Computed values

NbCrN (P4/nmm), -1% biaxial strain in the (001) plane; DFT-r2SCAN; density of states within about 0.2 eV of the Fermi energy 0.343 states/eV per atom; ΔE vs. the undeformed cell 5.306 meV per atom; mean biaxial stress (tension positive) -7.791 GPa
PbSi2C2Sn (P3m1), with the lattice vectors of GeSi2C2Sn; DFT-PBEsol; density of states within about 0.2 eV of the Fermi energy 0.266 states/eV per atom
ordered Hf0.5Zr0.25Ti0.25N (Cmmm); DFT-r2SCAN; density of states within about 0.2 eV of the Fermi energy 0.340 states/eV per atom
RuPdGe (P4/nmm), -1.5% biaxial strain in the (001) plane; DFT-PBEsol; density of states within about 0.2 eV of the Fermi energy 1.281 states/eV per atom; largest on-site spin moment 0.000 Bohr magnetons
Ti4C3N (R-3m), -0.75% biaxial strain parallel to (0001); AM05; density of states within about 0.2 eV of the Fermi energy 0.211 states/eV per atom; ΔE vs. the undeformed cell 2.204 meV per atom; mean biaxial stress (tension positive) -4.667 GPa
hafnium cobalt silicide (HfCoSi) (F-43m); DFT-PBEsol; density of states within about 0.2 eV of the Fermi energy 1.447 states/eV per atom; average Fermi velocity 1.714 10⁵ m/s; spin polarization near E_F -24.25 %; Voigt–Reuss–Hill shear modulus 49.81 GPa; Hill-averaged Young's modulus 135.8 GPa; elastic stiffness coefficient c11 264.9 GPa
HfWCSi (R3m); DFT-PBEsol; density of states within about 0.2 eV of the Fermi energy 0.413 states/eV per atom; average Fermi velocity 3.900 10⁵ m/s
Pt-Cd-Sn compound Pt3Cd3Sn2 (Pmm2); DFT-PBEsol; density of states within about 0.2 eV of the Fermi energy 0.372 states/eV per atom
cesium cadmium antimonide (CsCdSb) (P4/nmm); vdW-DF-cx; density of states within about 0.2 eV of the Fermi energy 0.093 states/eV per atom; Voigt–Reuss–Hill shear modulus 11.19 GPa; Hill-averaged Young's modulus 28.60 GPa; elastic stiffness coefficient c11 42.58 GPa; elastic stiffness coefficient c12 9.60 GPa; elastic stiffness coefficient c13 14.06 GPa
LiRuGa2 (Fm-3m); PBE+SOC; density of states within about 0.2 eV of the Fermi energy 0.411 states/eV per atom; average Fermi velocity 7.060 10⁵ m/s
Cs2WBr3I3 (R3m); LAK; density of states within about 0.2 eV of the Fermi energy 1.185 states/eV per atom
NbZr2S6 (P-3m1), at 3 GPa; vdW-DF-cx; density of states within about 0.2 eV of the Fermi energy 0.312 states/eV per atom
Cu-Cd compound CuCd (Pm-3m), with the lattice vectors of CuZn; DFT-PBEsol; density of states within about 0.2 eV of the Fermi energy 0.216 states/eV per atom; average Fermi velocity 14.92 10⁵ m/s
AuGaSSe (R3m); optB88-vdW; density of states within about 0.2 eV of the Fermi energy 0.725 states/eV per atom; average Fermi velocity 3.797 10⁵ m/s
D022 tantalum trialuminide, +2% strain applied along the [110] axis; AM05; density of states within about 0.2 eV of the Fermi energy 0.164 states/eV per atom; average Fermi velocity 3.428 10⁵ m/s
iridium ditelluride (IrTe2) (C2/m), (001)-plane biaxial strain: +2%, cell clamped out of plane; PW91; density of states within about 0.2 eV of the Fermi energy 0.264 states/eV per atom; ΔE vs. the undeformed cell 14.92 meV per atom; mean biaxial stress (tension positive) 4.436 GPa